Relaxed structures from a DFT study of these cases:
- an As vacancy with added H near the interface of Al2O3 on Ga-terminated GaAs(001)
- an As vacancy near the interface of Al2O3 on Ga-terminated GaAs(001)

They can include metastable forms and reference structures, such as a clean host or a free molecule. Learned potentials proposed many of the starting structures, and made any amorphous part.

A periodic cell (Al56As47Ga56H3O95), relaxed in HSE06:
257
Lattice="11.3358 0 0 0 11.3358 0 -0.0466 0.1965 31.2178" pbc="T T T"
Ga 8.634 8.72 0.163
Ga 2.572 8.845 0.209
Ga 8.154 2.77 0.291
Ga 0.104 11.292 0.296
Ga 5.25 0.505 0.428
Ga 5.688 5.474 0.392
Ga 2.93 3.038 0.829
As 9.789 4.341 1.403
As 1.246 7.193 1.472
As 6.999 7.298 1.45
As 4.071 10.121 1.671
As 9.867 10.1 1.729
As 1.332 1.502 1.777
As 6.92 1.484 1.869
As 4.341 4.451 2.081
Ga 8.417 5.804 2.918
Ga 11.203 3.029 3.005
Ga 5.575 8.67 2.986
Ga 2.657 5.904 3.082
Ga 11.275 8.585 3.052
Ga 2.739 0.139 3.215
Ga 8.42 0.088 3.197
Ga 5.7 2.971 3.396
As 9.812 7.188 4.44
As 9.817 1.625 4.493
As 1.286 4.413 4.474
As 4.134 7.309 4.463
As 1.297 10.033 4.532
As 6.954 10.016 4.526
As 4.154 1.549 4.627
As 7.119 4.496 4.58
Ga 11.225 0.169 5.91
Ga 11.228 5.824 5.927
Ga 5.564 5.877 5.9
Ga 8.407 8.606 5.909
Ga 5.575 0.123 6.007
Ga 2.704 3.013 5.956
Ga 8.466 3.027 5.993
Ga 2.749 8.684 5.962
As 4.155 4.447 7.316
As 1.317 7.256 7.344
As 9.813 10.068 7.307
As 1.289 1.576 7.357
As 7.012 1.588 7.351
As 9.851 4.437 7.409
As 6.968 7.26 7.361
As 4.129 10.081 7.418
Ga 5.568 3.018 8.746
Ga 8.421 0.147 8.758
Ga 2.684 0.169 8.824
Ga 11.237 2.988 8.813
Ga 2.758 5.861 8.765
Ga 8.401 5.865 8.794
Ga 5.566 8.673 8.819
Ga 11.241 8.692 8.774
As 9.82 1.542 10.211
As 4.143 1.604 10.158
As 1.333 4.441 10.156
As 6.978 4.438 10.171
As 4.13 7.277 10.23
As 9.815 7.308 10.205
As 7.007 10.104 10.186
As 1.257 10.096 10.275
Ga 5.548 0.169 11.573
Ga 2.715 3.011 11.566
Ga 8.375 2.982 11.563
Ga 5.612 5.892 11.619
Ga 11.261 5.867 11.57
Ga 2.727 8.706 11.701
Ga 8.389 8.707 11.669
Ga 11.168 0.165 11.763
As 9.893 4.357 12.91
As 4.106 4.466 12.934
As 6.913 1.637 12.982
As 4.272 10.054 13.042
As 1.365 1.615 13.061
As 1.254 7.25 13.1
As 6.977 7.319 13.064
As 9.645 10.164 13.255
Ga 8.488 5.809 14.219
Ga 2.929 0.231 14.375
Ga 5.407 3.023 14.369
Ga -0.017 3.092 14.463
Ga 2.776 5.815 14.451
Ga 11.18 8.718 14.537
Ga 8.134 0.341 14.691
Ga 5.96 9.024 14.731
As 6.964 4.486 15.563
As 4.223 7.269 15.724
As 1.506 10.106 15.715
As 9.89 1.747 15.896
As 9.892 6.961 15.867
As 4.199 1.608 16.031
As 1.49 4.324 15.967
Ga 6.513 0.737 16.544
Ga 0.104 0.229 16.994
H 6.025 9.82 17.018
Ga 8.321 3.251 17.08
Ga 5.563 5.78 17.069
Ga 2.759 8.52 17.154
Ga 0.363 5.998 17.331
Ga 2.414 2.683 17.624
O 6.192 10.54 17.656
O 7.108 2.017 17.891
Ga 8.646 6.553 17.885
O 1.101 7.711 17.876
H 4.908 4.768 18.105
O 6.783 6.894 18.104
O 1.275 1.207 18.22
O 8.911 4.574 18.325
O 10.959 10.433 18.399
O 4.038 9.083 18.504
Al 0.084 8.774 18.93
O 0.093 5.085 18.967
O 9.732 7.617 19.006
O 2.79 3.836 19.069
Al 5.506 10.417 19.266
Al 10.085 3.967 19.644
Al 0.871 11.419 19.606
Al 7.106 2.068 19.658
Al 6.231 7.365 19.741
O 1.598 9.8 19.653
O 6.713 0.307 20.041
O 8.905 2.292 20.021
Al 3.205 9.397 19.991
O 6.434 3.73 20.121
Al 4.359 3.874 20.125
Al 1.435 4.714 20.166
O 6.292 9.102 20.202
O 0.249 3.09 20.388
O 5.036 6.192 20.358
O 1.906 6.682 20.383
O 4.159 10.839 20.401
O 7.675 6.725 20.534
O 4.451 2.24 20.649
Al 9.199 7.648 20.705
O 11.141 8.505 20.759
O 10.774 11.363 20.77
Al 7.422 4.999 20.909
O 1.872 0.891 21.009
O 9.195 4.702 21.021
Al 3.489 6.57 21.132
Al 9.62 1.274 21.234
O 8.762 9.289 21.244
Al 7.359 10.397 21.198
Al 3.638 0.926 21.326
O 3.125 4.692 21.293
O 3.823 8.372 21.256
Al 0.588 7.025 21.54
Al 0.904 2.177 21.742
O 0.432 5.228 21.744
Al 10.389 9.885 21.661
O 8.428 0.324 22.097
O 9.961 6.973 22.223
Al 10.108 5.123 22.516
Al 4.988 9.023 22.452
O 10.665 1.846 22.586
O 6.816 5.083 22.573
O 6.377 10.169 22.724
O 1.952 2.929 22.928
O 3.497 6.512 22.994
O 6.083 7.715 23.023
O 4.008 0.591 23.098
Al 2.871 4.519 23.113
O 1.031 7.64 23.15
O 6.663 2.03 23.229
Al 5.401 6.033 23.309
O 9.028 3.795 23.447
O 10.777 9.812 23.353
O 4.589 4.35 23.532
Al 7.247 3.686 23.573
Al 7.662 0.344 23.727
O 3.702 9.258 23.682
Al 10.658 7.468 23.929
Al 2.605 7.794 23.965
Al 5.235 1.443 24.082
Al 9.857 2.384 24.057
O 10.712 5.696 24.142
Al 7.204 8.742 24.062
O 1.531 0.691 24.262
Al 3.039 10.854 24.333
O 8.261 10.127 24.423
Al 0.397 10.705 24.519
Al 1.549 2.643 24.676
O 8.789 7.756 24.679
O 8.735 1.329 24.85
O 2.057 4.481 24.773
O 5.279 6.204 25.05
O 1.745 9.667 25.034
O 6.392 0.418 25.116
O 11.143 2.991 25.054
O 6.748 4.096 25.189
O 4.522 2.524 25.256
Al 4.95 4.337 25.298
Al 10.871 4.698 25.525
Al 9.491 9.379 25.466
O 10.996 8.152 25.604
O 6.126 8.897 25.551
O 2.295 7.136 25.654
O 10.589 10.782 25.848
O 3.99 11.362 25.768
Al 5.84 7.279 26.281
Al 1.298 8.473 26.286
Al 5.619 10.473 26.286
Al 7.74 1.127 26.413
O 1.997 2.242 26.404
O 9.35 5.087 26.377
Al 2.268 5.418 26.416
Al 3.671 1.669 26.494
Al 8.94 7.085 26.518
O 3.875 4.681 26.633
Al 7.557 4.541 26.731
O 7.319 6.477 26.771
O 0.542 5.113 26.893
O 7.893 2.747 27.047
O 8.855 8.905 27.057
O 6.631 11.455 27.543
O 4.652 7.225 27.565
Al 10.493 11.077 27.581
O 9.009 0.644 27.817
Al 0.813 2.294 27.78
O 6.066 4.52 27.825
O 2.058 9.045 27.78
O 4.762 9.832 27.757
O 9.877 6.904 28.026
O 0.647 0.556 28.052
O 4.346 1.657 28.097
O 10.611 3.107 28.052
Al 10.308 5.148 28.153
Al 4.474 5.515 28.169
O 2.664 5.643 28.408
Al 3.716 8.514 28.356
Al 8.951 2.637 28.46
O 10.98 9.682 28.508
Al 4.809 11.303 28.696
O 8.563 4.489 28.793
Al 9.615 8.551 28.768
Al 1.405 10.378 28.92
O 1.885 2.917 29.041
O 3.011 11.333 29.243
Al 7.659 11.44 29.189
Al 6.862 4.813 29.342
Al 3.151 1.762 29.442
Al 1.695 4.723 29.533
O 0.018 5.323 29.63
O 8.38 9.826 29.686
O 5.386 5.804 29.774
O 8.222 1.841 29.895
O 3.508 8.477 30.039
O 5.975 11.442 30.018
H 10.713 0.942 30.352
O 9.758 7.748 30.478
O 1.174 10.184 30.695
O 3.976 2.035 30.95
O 6.908 4.29 30.997
O 2.24 4.624 31.121
Ga 10.827 6.302 31.166

A periodic cell (Al56As47Ga56H3O95), relaxed in HSE06:
257
Lattice="11.3358 0 0 0 11.3358 0 -0.0466 0.1965 31.2178" pbc="T T T"
O 1.735 4.092 0.228
Ga 8.655 8.706 0.154
Ga 2.567 8.842 0.235
Ga 8.162 2.746 0.26
Ga 5.797 5.497 0.33
Ga 0.118 11.27 0.32
Ga 5.257 0.482 0.472
Ga 2.853 2.909 0.968
As 9.795 4.308 1.391
As 1.242 7.173 1.475
As 7.045 7.281 1.482
As 4.085 10.079 1.708
As 9.867 10.076 1.742
As 1.316 1.355 1.919
As 6.94 1.478 1.873
As 4.348 4.456 1.957
Ga 8.432 5.758 2.923
Ga 11.195 2.985 3.001
Ga 2.666 5.86 3.042
Ga 5.582 8.62 3.005
Ga 11.266 8.55 3.058
Ga 8.415 0.061 3.205
Ga 2.756 0.029 3.304
Ga 5.67 2.98 3.34
As 9.806 1.591 4.513
As 1.29 4.375 4.459
As 9.809 7.147 4.453
As 4.124 7.253 4.467
As 6.951 9.982 4.538
As 4.162 1.532 4.622
As 7.097 4.46 4.574
As 1.282 9.947 4.59
Ga 11.21 0.122 5.921
Ga 5.547 5.829 5.903
Ga 11.223 5.772 5.919
Ga 8.395 8.562 5.917
Ga 5.567 0.096 6.002
Ga 2.687 2.968 5.95
Ga 8.431 2.983 5.99
Ga 2.739 8.599 5.99
As 4.135 4.396 7.325
As 9.794 10.025 7.324
As 1.273 1.532 7.367
As 6.992 1.546 7.367
As 9.825 4.393 7.404
As 1.292 7.189 7.369
As 6.946 7.214 7.369
As 4.113 10.043 7.41
Ga 2.661 0.11 8.826
Ga 8.402 0.109 8.768
Ga 11.197 2.934 8.809
Ga 5.534 2.96 8.753
Ga 2.723 5.789 8.772
Ga 8.372 5.811 8.798
Ga 5.546 8.639 8.811
Ga 11.21 8.634 8.782
As 4.122 1.535 10.174
As 9.783 1.502 10.236
As 1.29 4.375 10.162
As 6.953 4.367 10.181
As 4.09 7.242 10.206
As 9.77 7.264 10.217
As 6.99 10.059 10.195
As 1.211 10.052 10.284
Ga 5.561 0.13 11.59
Ga 2.66 2.924 11.559
Ga 8.329 2.914 11.616
Ga 5.553 5.829 11.561
Ga 11.207 5.805 11.558
Ga 2.657 8.629 11.678
Ga 8.389 8.705 11.694
Ga 11.102 0.102 11.788
As 9.839 4.327 12.933
As 4.051 4.419 12.872
As 6.958 7.23 12.993
As 4.172 10.043 12.999
As 1.309 1.539 13.071
As 6.884 1.559 13.074
As 1.175 7.205 13.084
As 9.587 10.144 13.34
Ga 5.35 3.018 14.327
Ga 8.464 5.794 14.27
Ga 2.863 0.186 14.432
Ga 2.657 5.708 14.361
Ga 11.246 3.014 14.454
Ga 5.561 8.632 14.455
Ga 11.157 8.684 14.575
Ga 8.03 0.306 14.914
H 6.436 9.499 15.419
As 6.915 4.447 15.536
As 4.088 7.106 15.69
As 1.552 9.986 15.792
As 1.404 4.286 15.937
As 9.76 7.025 15.928
As 4.137 1.664 15.961
As 9.854 1.696 15.955
Ga 6.264 0.593 16.804
Ga 0.122 0.164 16.991
Ga 5.559 5.77 17.036
Ga 8.271 3.247 17.065
Ga 0.232 5.968 17.238
Ga 2.803 8.322 17.309
Ga 2.368 2.643 17.577
O 6.671 7.045 17.928
O 1.101 7.59 17.882
O 7.107 2.061 17.97
Ga 8.523 6.6 18.025
H 4.877 4.804 18.112
O 5.328 11.051 18.092
O 1.267 1.183 18.19
O 8.777 4.607 18.316
O 11.031 10.365 18.416
O 4.159 8.348 18.697
O -0.013 5.048 18.857
Al 0.084 8.69 18.877
O 9.82 7.632 19.008
O 2.757 3.724 19.098
O 1.903 9.835 19.433
Al 5.966 7.687 19.504
Al 0.968 11.343 19.564
Al 5.247 0.288 19.663
Al 7.281 2.249 19.709
Al 9.958 4.064 19.68
Al 4.376 3.626 20.035
Al 1.303 4.679 20.034
Al 3.438 9.298 19.979
O 9.024 2.396 20.068
O 6.294 3.718 20.165
O 7.624 6.905 20.188
O 6.857 0.581 20.288
O 4.43 1.839 20.306
O 0.253 3.138 20.355
O 5.3 6.244 20.392
O 2.045 6.396 20.367
O 6.183 9.176 20.549
Al 9.124 7.667 20.656
O 0.054 8.546 20.703
O 10.853 11.362 20.732
Al 7.043 5.311 20.802
O 4.17 10.74 20.798
O 8.986 4.906 20.945
O 1.853 0.896 21.001
Al 3.673 6.423 21.091
O 8.854 9.365 21.089
Al 9.701 1.263 21.234
Al 7.407 10.424 21.229
O 3.55 4.531 21.326
O 3.777 8.232 21.315
Al 0.721 7.013 21.443
Al 3.512 0.904 21.535
O 0.265 5.287 21.582
Al 10.488 9.856 21.593
Al 0.915 2.229 21.692
O 8.558 0.324 22.141
O 9.897 7.123 22.191
Al 5.145 9.101 22.217
Al 9.972 5.256 22.433
O 10.721 1.893 22.563
O 6.797 5.228 22.559
O 2.097 2.88 22.822
O 6.508 10.276 22.827
O 3.608 6.407 22.983
O 1.132 7.627 23.048
Al 3.126 4.432 23.084
O 6.109 7.801 23.098
O 4.056 0.781 23.225
O 6.695 2.11 23.242
O 10.848 9.758 23.304
O 9.023 3.862 23.364
Al 5.457 6.117 23.425
Al 7.228 3.798 23.534
O 3.797 9.362 23.553
Al 7.705 0.342 23.727
O 4.758 4.311 23.719
Al 10.727 7.565 23.841
Al 2.743 7.853 23.775
Al 9.858 2.461 24.001
O 10.717 5.777 24.045
Al 7.205 8.825 24.127
O 1.56 0.717 24.216
Al 5.333 1.573 24.209
Al 3.13 10.878 24.349
O 8.325 10.17 24.501
Al 0.446 10.706 24.473
Al 1.571 2.614 24.599
O 2.131 4.439 24.606
O 8.811 7.793 24.73
O 8.792 1.377 24.826
O 11.185 3.072 24.959
O 1.831 9.72 24.985
O 6.461 0.473 25.161
O 6.878 4.209 25.198
O 5.335 6.26 25.161
Al 10.908 4.781 25.43
O 4.7 2.59 25.489
Al 5.078 4.408 25.515
O 2.39 7.191 25.479
O 11.086 8.194 25.539
Al 9.552 9.385 25.486
O 6.173 8.948 25.644
O 10.667 10.789 25.824
O 4.038 11.401 25.808
Al 2.294 5.465 26.045
Al 1.399 8.493 26.192
O 9.434 5.142 26.348
Al 5.676 10.531 26.341
Al 7.813 1.149 26.398
O 2.036 2.275 26.36
Al 5.894 7.336 26.39
Al 8.986 7.117 26.521
Al 3.703 1.69 26.562
O 3.781 4.837 26.696
Al 7.664 4.573 26.751
O 0.668 5.223 26.751
O 7.379 6.517 26.875
O 7.948 2.769 27.035
O 8.937 8.939 27.088
O 4.632 7.253 27.609
Al 10.557 11.086 27.556
O 6.706 11.489 27.577
O 2.094 9.04 27.737
O 9.094 0.684 27.794
Al 0.875 2.306 27.761
O 6.053 4.527 27.776
O 4.808 9.867 27.798
O 0.708 0.567 28.031
O 10.686 3.167 27.988
O 9.979 6.934 27.998
Al 10.417 5.186 28.096
O 4.346 1.65 28.177
Al 4.502 5.556 28.281
Al 9.032 2.64 28.422
Al 3.741 8.56 28.379
O 11.026 9.715 28.532
O 8.613 4.516 28.71
Al 9.681 8.562 28.772
Al 4.821 11.308 28.766
Al 1.429 10.364 28.927
O 1.884 2.863 29.091
O 3.008 5.443 29.11
Al 7.7 11.457 29.196
Al 6.942 4.852 29.276
O 3.025 11.301 29.289
Al 3.142 1.729 29.506
O 0.088 5.347 29.589
O 5.671 6.011 29.73
O 8.423 9.846 29.7
Al 1.712 4.596 29.779
O 8.293 1.849 29.87
O 3.509 8.535 30.054
O 6.01 11.455 30.06
H 10.763 0.976 30.398
O 9.78 7.735 30.469
O 1.176 10.17 30.711
O 6.913 4.231 30.911
O 3.936 1.984 31.031
Ga 10.852 6.267 31.144

A periodic cell (Al56As47Ga56H3O95, charge -1, net moment 1 μB), relaxed in HSE06:
257
Lattice="11.3358 0 0 0 11.3358 0 -0.0466 0.1965 31.2178" pbc="T T T"
O 1.737 4.093 0.236
Ga 8.664 8.704 0.154
Ga 2.56 8.83 0.222
Ga 8.16 2.751 0.251
Ga 5.799 5.504 0.327
Ga 0.128 11.262 0.312
Ga 5.261 0.478 0.48
Ga 2.863 2.912 0.973
As 9.815 4.293 1.372
As 1.258 7.153 1.46
As 7.075 7.266 1.475
As 4.103 10.055 1.688
As 9.9 10.055 1.732
As 1.344 1.334 1.907
As 6.966 1.46 1.862
As 4.375 4.442 1.953
Ga 8.471 5.74 2.913
Ga 11.227 2.969 2.979
Ga 2.699 5.849 3.027
Ga 11.306 8.533 3.048
Ga 5.62 8.608 2.985
Ga 8.456 0.043 3.184
Ga 5.71 2.965 3.329
Ga 2.797 11.347 3.291
As 1.343 4.345 4.429
As 9.866 7.118 4.433
As 4.183 7.227 4.436
As 9.859 1.557 4.483
As 7.013 9.951 4.51
As 4.219 1.503 4.603
As 7.153 4.431 4.557
As 1.34 9.918 4.572
Ga 11.273 0.097 5.898
Ga 2.753 2.947 5.927
Ga 11.293 5.744 5.894
Ga 5.611 5.809 5.88
Ga 8.464 8.533 5.899
Ga 5.648 0.069 5.972
Ga 8.497 2.942 5.962
Ga 2.818 8.573 5.962
As 1.355 1.496 7.329
As 7.071 1.508 7.343
As 4.215 4.368 7.294
As 1.393 7.143 7.326
As 7.032 7.17 7.342
As 9.878 9.988 7.297
As 9.913 4.336 7.353
As 4.224 9.994 7.366
Ga 8.488 0.067 8.746
Ga 5.625 2.941 8.727
Ga 8.457 5.73 8.747
Ga -0.004 8.596 8.733
Ga 2.784 0.076 8.755
Ga 11.294 2.905 8.78
Ga 2.823 5.761 8.76
Ga 5.653 8.6 8.794
As 4.207 1.514 10.116
As 1.409 4.324 10.138
As 9.917 7.146 10.104
As 9.886 1.472 10.187
As 7.05 4.317 10.17
As 4.219 7.187 10.192
As 1.395 9.994 10.195
As 7.094 10.012 10.174
Ga 5.641 0.129 11.537
Ga -0.002 5.745 11.542
Ga 8.553 8.555 11.546
Ga 11.317 0.081 11.634
Ga 8.423 2.849 11.613
Ga 2.784 2.893 11.561
Ga 5.663 5.778 11.59
Ga 2.833 8.604 11.67
As 4.189 4.33 12.918
As 9.953 4.262 12.914
As 1.402 1.518 13.046
As 1.364 7.128 13.033
As 7.097 7.22 12.958
As 4.335 10.039 12.995
As 9.892 9.99 13.013
As 7.015 1.449 13.063
Ga 8.55 5.731 14.209
Ga 2.958 0.158 14.385
Ga 5.539 2.936 14.372
Ga 2.808 5.673 14.414
Ga 0.054 8.684 14.435
Ga 11.239 2.877 14.494
Ga 6.113 8.999 14.499
Ga 8.086 10.946 14.501
As 4.369 7.205 15.49
As 7.094 4.388 15.577
As 9.785 1.264 15.726
As 9.911 7.076 15.788
As 1.687 9.97 15.776
As 1.352 4.329 15.944
As 4.143 1.657 15.976
Ga 8.279 2.78 16.895
Ga 5.652 5.789 16.945
H 6.641 10.531 16.885
Ga 0.237 0.15 16.983
Ga 3.017 8.215 17.174
Ga 5.765 0.405 17.304
Ga 0.238 6.049 17.365
Ga 2.385 2.752 17.574
Ga 8.413 7.41 17.602
O 6.935 1.829 17.923
H 4.925 4.822 17.94
O 1.26 7.646 17.87
O 6.638 7.143 17.961
O 1.284 1.283 18.186
O 8.712 3.68 18.447
O 11.248 10.398 18.464
O 4.262 8.428 18.592
O 4.615 11.264 18.738
O 11.276 5.077 18.92
O 2.813 3.88 19.027
O 9.488 7.582 19.006
Al 0.742 8.921 19.005
Al 7.5 2.468 19.502
Al 5.764 7.635 19.548
O 2.125 10.005 19.49
Al 1.038 0.132 19.603
Al 9.995 3.91 19.687
Al 3.891 9.758 19.754
Al 5.164 0.761 20.144
O 6.338 3.804 20.085
Al 4.342 4.045 20.109
Al 1.351 4.747 20.127
O 4.851 6.043 20.198
O 6.876 0.733 20.314
O 1.826 6.599 20.326
O 9.056 2.361 20.373
O 0.282 3.173 20.366
O 6.041 9.318 20.439
O 7.247 6.928 20.466
Al 8.848 7.627 20.616
O 0.064 8.608 20.631
O 4.337 2.225 20.739
Al 7.171 5.213 20.829
O 10.849 11.338 20.775
O 8.994 4.956 20.877
O 1.809 0.977 21.047
Al 3.423 6.679 21.05
O 3.825 8.422 21.115
O 8.735 9.35 21.064
Al 7.32 10.481 21.182
O 4.221 10.994 21.221
O 3.037 4.657 21.304
Al 9.683 1.158 21.376
Al 0.512 7.054 21.453
Al 10.402 9.798 21.526
Al 0.846 2.277 21.725
O 0.265 5.269 21.682
Al 3.357 1.184 21.836
O 9.889 7.148 22.078
O 8.526 0.235 22.223
Al 4.984 9.292 22.204
Al 9.951 5.264 22.414
O 6.7 5.205 22.545
O 10.717 1.866 22.651
O 6.448 10.321 22.837
O 2.102 2.791 22.878
O 3.507 6.568 22.925
O 5.988 7.883 23.041
Al 2.924 4.51 23.066
O 1.018 7.659 23.059
O 6.637 2.122 23.27
O 8.98 3.869 23.332
Al 5.345 6.201 23.341
O 10.723 9.701 23.289
O 3.944 0.874 23.475
Al 7.192 3.803 23.52
O 4.573 4.392 23.648
O 3.68 9.416 23.579
Al 7.62 0.346 23.746
Al 10.618 7.631 23.833
Al 2.611 7.934 23.808
Al 9.797 2.476 24.028
O 10.589 5.832 24.045
Al 7.084 8.883 24.078
O 1.453 0.692 24.284
Al 5.301 1.634 24.282
Al 0.341 10.668 24.446
Al 3.042 10.901 24.451
Al 1.496 2.583 24.636
O 1.967 4.478 24.595
O 8.203 10.198 24.577
O 8.744 7.822 24.685
O 8.718 1.397 24.838
O 11.118 3.091 24.987
O 1.727 9.692 25.001
O 5.277 6.294 25.093
O 6.382 0.503 25.206
O 6.785 4.218 25.168
Al 4.979 4.466 25.423
Al 10.862 4.818 25.409
O 4.651 2.655 25.531
O 2.301 7.204 25.496
Al 9.442 9.39 25.5
O 10.985 8.184 25.575
O 6.079 8.965 25.625
O 10.578 10.78 25.811
O 3.951 11.394 25.934
Al 2.217 5.486 26.045
Al 1.297 8.483 26.23
O 9.374 5.135 26.335
Al 5.839 7.343 26.346
Al 7.761 1.153 26.412
O 2 2.305 26.383
Al 5.618 10.534 26.366
Al 8.944 7.105 26.497
Al 3.673 1.726 26.601
Al 7.587 4.578 26.717
O 3.729 4.881 26.655
O 0.596 5.25 26.761
O 7.323 6.512 26.82
O 7.898 2.783 27.034
O 8.851 8.916 27.098
Al 10.513 11.086 27.54
O 4.6 7.248 27.591
O 6.66 11.496 27.601
O 2.064 9.034 27.745
O 9.051 0.685 27.789
Al 0.835 2.3 27.781
O 6.023 4.536 27.79
O 4.805 9.851 27.843
O 0.669 0.558 28.015
O 10.651 3.164 27.994
O 9.923 6.923 27.991
Al 10.382 5.183 28.091
O 4.329 1.681 28.212
Al 4.486 5.553 28.264
Al 8.991 2.659 28.418
Al 3.72 8.552 28.379
O 10.99 9.701 28.494
O 8.597 4.518 28.727
Al 9.639 8.553 28.758
Al 4.81 11.322 28.767
Al 1.401 10.361 28.909
O 1.843 2.842 29.115
O 3.001 5.399 29.1
Al 7.678 11.459 29.203
Al 6.925 4.86 29.278
O 3 11.302 29.279
Al 3.118 1.723 29.529
O 0.078 5.345 29.578
O 5.66 6.026 29.731
O 8.41 9.849 29.706
Al 1.694 4.583 29.784
O 8.276 1.851 29.865
O 3.493 8.492 30.052
O 5.997 11.456 30.069
H 10.768 0.975 30.397
O 9.777 7.733 30.457
O 1.161 10.148 30.689
O 6.902 4.23 30.911
O 3.933 1.974 31.041
Ga 10.849 6.267 31.133
